Computed values

gas-phase reaction HfI4 + Si(OOH)(OSiH3)3 → Hf(OOSi(OSiH3)3)I3 + HI, second reactant: a molecular model of a hydroperoxide; surface modeled: silica by transition-state theory with Eckart tunneling on r²SCAN-D4//ωB97X-D3(BJ) (remark: not checked against measurements; another of the model's groups binds in the highest saddle, which may lie too low; overstated, as the saddle lies below the reactants) => log10(k∞/cm³ molecule⁻¹ s⁻¹) at 100 °C -13.4, log10(k∞/cm³ molecule⁻¹ s⁻¹) at 200 °C -14.1, log10(k∞/cm³ molecule⁻¹ s⁻¹) at 300 °C -14.6, log10(k∞/cm³ molecule⁻¹ s⁻¹) at 400 °C -14.9
monoclinic zirconia, O self-interstitial complexed with Si at the Zr position, energetically preferred configuration in each charge state by DD-r²SCAN (remark: not checked against measurements) => relaxation volume ΔV_rel of the 0 charge state 0.0 Å^3, dE_f/dε for biaxial strain in the (001) plane, tension positive, q = 0 48 meV/%, strain derivative of the defect formation energy under uniaxial tension along [100], charge state 0 -16 meV/%
amorphous mixed oxide of indium, gallium and zinc in the atomic proportions 10:1:1, O atom (bonded to 3 In and 1 Zn; 3.51 Å from the defect) at interstitial H (charge -1; as H on metal; nearest metals In at 1.7 Å, In at 2.2 Å, Zn at 2.3 Å, Zn at 3.4 Å and In at 3.5 Å) by r²SCAN (remark: not checked against measurements; a learned potential made the glass; usually not the lowest form at this charge; includes a lasting rearrangement of the glass; without the cell's charged background, about 0.2 eV higher per unit of positive charge; with the core hole its sign may differ) => initial-state O 1s binding energy relative to the average for oxygen in the defect-free film 0.16 eV, initial-state ΔBE(O 1s) vs. the same atom without the defect -0.15 eV
Lu-substituted polar orthorhombic Hf0.5Zr0.5O2 with Lu on 6.25% of cation sites and 1.56% of the O sites vacant to compensate it, coherently strained (001) film, -2% biaxial, disorder represented by one Hf15Zr15Lu2O63 quasirandom cell, single ferroelectric domain, 1-axis long, 3-axis parallel to the fluorite-referenced polarization by PBEsol (remark: not checked against measurements) => elastic constant C44 83 GPa, elastic constant C55 88 GPa, elastic constant C66 129 GPa
clean GaP(001)-2×4 with mixed dimers, reaction GaCl(g) → GaCl* (adsorption of a growth species), lateral cell size 2.36 nm² by HSE06-D3(BJ)//r²SCAN+rVV10 (remark: a bond of the slab itself opens; its k-points omit Γ, so the gap may be too wide) => computed gap of the thin slab with its surface states (before adsorption) 1.93 eV, highest occupied level of the slab (before adsorption, relative to vacuum) -5.05 eV, lowest unoccupied level of the slab (before adsorption, relative to vacuum) -3.12 eV, computed gap of the thin slab with its surface states (with the molecule adsorbed) 1.91 eV, highest occupied level of the slab (with the molecule adsorbed, relative to vacuum) -5.43 eV, lowest unoccupied level of the slab (with the molecule adsorbed, relative to vacuum) -3.52 eV
wz-ZnO with a cation-site Be concentration of 25%, (0001) film, +3% epitaxial strain, one Zn36Be12O48 SQS supercell by r²SCAN+rVV10 (remark: this method missed its lab check) => in-plane optical dielectric constant (perpendicular to c) 3.93, ε∞,∥ 3.95
Cl interstitial in amorphous In-Zn-O (In:Zn = 2:1), site optimized at q = -1 to chloride, Cl bound to Zn, In and In neighbors at 2.61, 2.69 and 2.91 Å respectively, εF at the CBM, Cl chemical potential from ½Cl2 by HSE06 (relaxed in HSE06) (remark: a learned potential made the glass; not checked against measurements; one site in one model) => formation energy in charge state -1 -0.60 eV
the reaction RuH2(PF3)2* → RuH(PF3)2* + H* on Al-terminated RuAl(100) by harmonic transition-state theory on rev-vdW-DF2 (remark: this method missed its lab check on barriers) => log10(k1/s⁻¹), forward step, T = 200 °C 0.4, log10(k1/s⁻¹), forward step, T = 300 °C 2.7, log10(k1/s⁻¹), forward step, T = 400 °C 4.3, common logarithm of the rate constant of the back reaction in s⁻¹ per site, at 300 °C and unit coverages 7.5
wz-Al0.67Sc0.33N with a cation-site La concentration of 8.33%, (0001) film, +3% epitaxial strain, one Al28Sc16La4N48 SQS supercell by r²SCAN+rVV10 (remark: not checked against measurements) => static relative permittivity εr normal to c at constant strain 11.69, static relative permittivity εr along c at constant strain 17.97
amorphous mixed oxide of indium, gallium and zinc in the atomic proportions 1:3:2, In atom (bonded to 6 O at 2.09 to 2.26 Å), sample 4, generated by quenching, no defect introduced by LAK on r²SCAN geometries (remark: such values missed their lab check, which had only other elements; a learned potential made the glass) => ¹¹⁵In C_Q -139 MHz
amorphous GaZnO_x (Ga/Zn = 1/5), Zn atom (bonded to 3 O; to 4 O without the defect; 3.90 Å from the defect) at an O vacancy holding one H (charge -1; as H on metal; the missing O was bonded to 4 Zn; nearest metals Zn at 1.8 Å, Zn at 1.8 Å, Zn at 2.2 Å, Zn at 2.7 Å and Zn at 3.3 Å) by HSE06 on r²SCAN geometries (remark: such values missed their lab check; a learned potential made the glass; metals trap two of the electrons, and in HSE06 such forms are almost never as stable as charge +1) => C_Q (e²qQ/h) of ⁶⁷Zn 7.9 MHz
amorphous InGaZnO4 of low density (4.75 g/cm³), O atom (bonded to 1 In, 1 Ga and 1 Zn; 2.95 Å from the defect) at an O vacancy holding two H (charge 0; as two H on metals; the missing O was bonded to 2 In, 1 Ga and 1 Zn; nearest metals In at 2.0 Å, Ga at 2.3 Å, In at 2.5 Å, Zn at 2.5 Å and Zn at 3.4 Å) by r²SCAN (remark: such values missed their lab check; a learned potential made the glass) => ¹⁷O quadrupolar coupling constant C_Q 5.00 MHz, asymmetry parameter of the nuclear quadrupole interaction 0.54
NiAl (CsCl prototype) with Ni replaced by P at the Σ5 [001](210) STGB, 5.45 solutes per nm² of boundary by PBEsol + Landauer transport (remark: the same calculation in r2SCAN missed its lab check on pure metals' clean boundaries; the solute changed the boundary's structure; may not be converged) => ΔγGB (specific resistance change from the clean GB) 0.717 fΩ m², resistance–area product (RA) 1.50 fΩ m², mean reflection coefficient for electrons 60.5 %, area-normalised Landauer conductance, G/A 0.4034 ×10¹⁵ S/m²
wurtzite AlN (space group P63mc), Sb on Al's site, with the pure elements as reservoirs by r²SCAN with HSE06 band edges (remark: an unsure finite-size correction; not checked against measurements) => defect formation energy at mid-gap 6.54 eV, energetically most favorable charge state, Fermi level halfway between VBM and CBM 2 e
the product complex of the gas-phase reaction CH3CH2OH + Si(OCH3)(OSiH3)3 → Si(OH)(OSiH3)3 + CH3CH2OCH3, singlet; second reactant: a molecular model of a methoxy group; surface modeled: silica by PW6B95-D3(BJ)//ωB97X-D3(BJ) (remark: not checked against measurements) => H(298 K) − ΣH(free reactants, 298 K) -52.9 kJ mol⁻¹
Cl segregant at the Ti-terminated Cu(111)/TiN(111) coincidence interface, ground-state solute site, one solute per 0.66 nm² of interface, lattice-matched at 4:3 surface cells with a 30° twist, TiN strained by -2.4% and -2.4% by r²SCAN (remark: an idealized interface, with no sites tried inside the TiN) => shortest Cl-Cu distance from the solute 2.24 angstrom, shortest Cl-Ti distance from the solute 2.31 angstrom, shortest Cl-N distance from the solute 2.94 angstrom, Hirshfeld-projected local moment on the Cl impurity atom 0.00 μB, atomic volume of the Cl solute (Voronoi) 13.6 Å^3
amorphous InZnO_x (In/Zn = 1/1), In atom (bonded to 6 O; to 5 O without the defect; 3.01 Å from the defect) at interstitial H (charge +1; as a hydroxyl; nearest metals In at 2.6 Å, Zn at 2.6 Å, In at 2.7 Å, In at 2.9 Å and In at 3.0 Å) by r²SCAN (remark: such values missed their lab check, which had only other elements; a learned potential made the glass; includes a lasting rearrangement of the glass) => ¹¹⁵In C_Q -146 MHz, asymmetry parameter of the nuclear quadrupole interaction 0.84
extra F atom at an interstitial site in a stack of monoclinic HfO2(010) between Pt(111) electrodes, separation of 1.9 Å from the electrode's top atomic plane facing interface 1, areal concentration 9.4×10¹³ cm⁻² by HSE06 (remark: one site in one model; run without spin) => number of electrons transferred from the defect to the electrode (Bader) -0.58, qB(F), the net Bader charge -0.78 e
uncharged 180° domain wall in an NbOI2-type monolayer of NbOBr2, started within a pair of chains, two walls per 2 cells by r²SCAN+rVV10 (remark: not checked against measurements; the wall may be at a saddle, and functionals differ widely) => wall line energy γDW (negative values indicate a preference for stripes) 0.92 meV/Å, peak polar displacement between the walls normalised to that of the uniformly polarised layer 0.96
P at the Mo(110)/TaN(0001) coincidence interface with Ta-terminated WC-type TaN, solute coverage 1 atom per 1.05 nm², 15:14 coincidence cell, 0.4° rotation, TaN strained 1.4% and -0.7% by RPBE (remark: the same calculation in r2SCAN missed its lab check; an idealized interface, with no sites tried inside the TaN) => change in Griffith work of interfacial separation per solute atom (Rice-Wang, negative if embrittling), solute on the molybdenum fracture surface -1.79 eV
palladium monosilicide (space group Pnma, orthorhombic), off-center substitutional N at the Si site by r²SCAN (remark: not checked against measurements) => formation energy relative to the most stable N site in the extreme Pd-rich limit, where a native defect has zero formation energy 0.34 eV, formation energy relative to the most stable N site in the extreme Si-rich limit, where a native defect has zero formation energy 3.36 eV, defect formation energy relative to the lowest-energy N site, with chemical potentials halfway between their extremes 1.85 eV
aqueous conversion of [WO(O2)2(OH)2]²⁻ (distorted pentagonal bipyramidal, singlet, ligand bound by 4 O) to [WO2(O2)2]²⁻ (pentagonal pyramidal, singlet, ligand bound by 4 O), balanced by liquid water; ligand, in any protonation state: peroxide by r²SCAN-D4/SMD//B3LYP-D4 with no outer waters (remark: not checked against measurements) => ΔG⦵ at 25 °C -5.0 kJ mol⁻¹
decomposition of chemisorbed or physisorbed CH2NH2 to surface-bound CHNH2 and H on Hf/N-terminated HfN(100) by harmonic transition-state theory on r²SCAN+rVV10//rev-vdW-DF2 (remark: the same calculation in rev-vdW-DF2 missed its lab check on barriers; the program warned about an electronic state) => log10(k1/s⁻¹), forward step, T = 200 °C -2.6, log10(k1/s⁻¹), forward step, T = 300 °C 0.3, log10(k1/s⁻¹), forward step, T = 400 °C 2.3, common logarithm of the rate constant of the back reaction in s⁻¹ per site, at 300 °C and unit coverages 6.9
gaseous Ni(CO), name: carbonylnickel by CCSD(T)//ωB97X-D3(BJ) (remark: not checked against measurements) => adiabatic EA 0.70 eV, VDE of the anion 0.67 eV